{"formula": "ordered Hf₀.₅Zr₀.₅O₂", "sg": "Pc", "case": "Ta-vacancy pair (TaHf–VZr), polar orthorhombic phase, Hf and Zr in alternate (001) planes, charge -1, atom: Ta with 7 O at 1.90 to 2.29 Å, part of the defect", "xc": "PBEsol ΔSCF on r²SCAN geometries", "remark": "such values missed their lab check, which had only other elements; the frozen core may make Ta's shifts 10 to 20% too large", "ΔE_B(Ta 4f) relative to Ta_Hf (q = +1) [eV]": -0.63}
{"formula": "amorphous HfO2 between TaN(001) electrodes with 4.8 more O per nm²", "case": "Ta atom (bonded to 5 N at 2.17 to 2.27 Å and 1 Ta at 2.85 Å; 2.1 Å from the defect's centre; 4.5 Å into the electrode from the electrode's other outer plane) at an N vacancy (4.4 Å into the electrode from the electrode's outer plane) in a stack", "xc": "LAK ΔSCF on r²SCAN geometries", "remark": "atoms' shifts narrowly missed their lab check; one small model of the interface; the stack has a lower, rebuilt form", "Ta 4f core-level shift (CLS) referenced to the same atom in the defect-free cell [eV]": -0.57}